Calculated properties

compound; symmetry; case; theory; remark; isotropic ³¹P hyperfine coupling a [MHz]; axial ³¹P hyperfine coupling b (A∥ = a + 2b) [MHz]
zinc-blende gallium phosphide; F-43m; phosphorus vacancy complexed with an interstitial hydrogen atom, charge +1, spin 1/2, about Cs symmetry, nucleus: P with 4 Ga at 2.34 to 2.36 Å, 2.34 Å from the atom with the most spin; DD-PBE0 on HSE06 geometries; "this charge is never the stable one; the isotropic part lacks core polarization"; 91.1; 19.8